a-HfO2 (6.7 OH/nm²), reaction O-H* + HfCl4 → O-HfCl3* + HCl at a full inhibitor layer of pinacolborane (bound by HBpin + H* → BC6H12O2* + H2; 3.3 per nm²), less one molecule per cell,, supercell area of 1.19 nm² | rev-vdW-DF2//r2SCAN+rVV10 (remark: not checked against measurements; one patch of a glass that a learned potential made) | energy of the adsorbed products relative to the separated reactants -0.61 eV | overall energy change of reaction from isolated reactants to isolated products -0.34 eV
clean Cu(111), tricarbonyl(trimethylenemethane)ruthenium adsorbed on a full inhibitor layer of butyltrihydroxysilane (bound by Si(nBu)(OH)3 → SiC4H11O3* + ½ H2; 5.4 per nm²), less one molecule per cell,, 1.48 nm² periodic slab, gas held at 10 Pa | transition-state theory on r2SCAN+rVV10 (remark: not checked against measurements; the reference layer relaxed to a lower form; with estimated vibrations) | lg θ_eq for molecular adsorption at 250 °C, with no reactions considered -10.4
methylated amorphous SiO2 (a model of SiOCH), with 2.8 Si-CH3 and 1.4 OH per nm², dicobalt hexacarbonyl tert-butylacetylene adsorbed on a full inhibitor layer of (dimethylamino)trimethylsilane (bound by SiMe3(NMe2) + H* → SiC3H9* + C2H7N; 0.7 per nm²), 1.45 nm² cell | ωB97M-V//r2SCAN+rVV10 (remark: not checked against measurements; its electronic state is in doubt; one patch of a glass that a learned potential made; the slab may have a lower form) | molecular adsorption energy (negative if bound) -0.90 eV
clean W(110), reaction [C3H5O]* + Hf(NMe2)4 → NMe2* + [C3H5O]Hf(NMe2)3* (Hf(NMe2)4 = tetrakis(dimethylamido)hafnium) at a full inhibitor layer of acetone (bound by acetone → C3H5O* + ½ H2; 4.7 per nm²), less one molecule per cell,, supercell area of 1.48 nm² | optB88-vdW//r2SCAN+rVV10 (remark: not checked against measurements) | energy of the adsorbed products relative to the separated reactants -0.27 eV
TiN(100) (clean surface), H2 adsorbed on a full inhibitor layer of 1,2,4-triazole (bound by triazole → C2H2N3* + ½ H2; 5.6 per nm²), supercell area of 1.78 nm² | RPBE//r2SCAN+rVV10 (remark: r2SCAN+rVV10 missed its lab check on layers' densities and losses) | molecular adsorption energy (negative if bound) 0.03 eV
clean Ru(0001), (cyclopentadienyl)tris(dimethylamido)hafnium adsorbed on a full inhibitor layer of benzotriazole (bound by benzotriazole → C6H5N3*; 1.9 per nm²), supercell area of 1.57 nm² | r2SCAN+rVV10 (remark: not checked against measurements) | molecular adsorption energy (negative if bound) -1.18 eV